Relaxed structures from a DFT study of the gas-phase protolysis Al(CH3)ClF + HF → AlClF2 + CH4

They can include metastable forms and fragments. Learned potentials proposed many of the starting structures.

The reactants' complex (1 Al, 1 C, 1 Cl, 2 F and 4 H atoms, singlet), relaxed in ωB97X-D3(BJ):
9
pbc="F F F"
Al -0.409 0.22 -0.528
C 0.965 0.669 0.744
H 0.905 1.734 1.026
H 1.97 0.497 0.327
H 0.87 0.078 1.67
Cl -2.416 -0.166 0.156
F -0.335 0.69 -2.114
F -0.32 -1.796 -0.775
H -1.23 -1.927 -0.506
